Q: What does r²SCAN + SOC give for PdAg2S (Cmcm) (remark: The undoped crystal's own electrons and holes change the coefficient by 10 μV/K or more up to 10²¹ per cm³ at 300 K, up to 10²¹ at 600 K and up to 10²¹ at 900 K, and the second set's often at heavier doping and lower temperature too. Those values, of which some even have their sign reversed, hang on the overlap, and on giving electrons and holes the same relaxation time. r2SCAN can close a real gap. HSE06 gives these bands no gap)?
A: The undoped Seebeck coefficient (300 K) is -1 μV/K, the undoped Seebeck coefficient (600 K) is -3 μV/K and the undoped Seebeck coefficient (900 K) is -7 μV/K.